Simulation summary

With harmonic transition-state theory on optB88-vdW//rev-vdW-DF2, we obtain for H2* dissociation to 2 H* on Cp/Mo(110) at 2.3 Cp/nm² (slab cell with a surface area of 1.75 nm²) (remark: the same calculation in rev-vdW-DF2 missed its lab check on clean surfaces' barriers) a log10(k_rev/s⁻¹) at 300 °C, per site at unit coverages of 5.5 and a log10 of the reactive uptake coefficient at 300 °C, excluding site blocking by the layer of 0.0.
Calculations on bond scission in SiF3I* yielding SiF3* + I* on hexagonal MoSi2(10-11) terminated by Si atoms with harmonic transition-state theory on r2SCAN+rVV10//rev-vdW-DF2 (remark: the same calculation in rev-vdW-DF2 missed its lab check on barriers; the surface itself rearranges) yield a log10(k_rev/s⁻¹) at 300 °C, per site at unit coverages of -2.8.
Calculations on the reaction C2* → 2 C* on Ru(0001) precovered with 11.8 F per nm² (1.02 nm² cell) with harmonic transition-state theory on rev-vdW-DF2 (remark: this method missed its lab check on clean surfaces' barriers; the barrier may be too high, as the path starts above the reactants' lowest state) yield a log10(k_rev/s⁻¹) at 300 °C, per site at unit coverages of -2.8.
With harmonic transition-state theory on RPBE//rev-vdW-DF2, we obtain for the surface step CH2C(ads) → CH2(ads) + C(ads) on C54-phase TiSi2(111) with Si termination (remark: the surface itself rearranges) a log10(k_rev/s⁻¹) at 300 °C, per site at unit coverages of 3.7.
With harmonic transition-state theory on rev-vdW-DF2, we obtain for the reaction Cu(P(CH3)3)* → Cu* + P(CH3)3* on Al-terminated θ-CuAl2(001) (remark: this method missed its lab check on barriers; the surface itself rearranges) a log10(k_rev/s⁻¹) at 300 °C, per site at unit coverages of 10.4.